{"compound": "amorphous form of InGaZnO4", "system": "O atom (bonded to 2 In and 2 Zn; 3.53 Å from the defect) at interstitial H (charge -1; as a hydroxyl; nearest metals Ga at 2.5 Å, In at 2.7 Å, In at 2.9 Å, In at 2.9 Å and Zn at 3.0 Å)", "method": "LAK on r2SCAN geometries", "remark": "such values missed their lab check; a learned potential made the glass; it may ionize in a larger cell; metals trap two of the electrons, and in HSE06 such forms are almost never as stable as charge +1; includes a lasting rearrangement of the glass", "oxygen-17 quadrupolar coupling C_Q [MHz]": 1.85}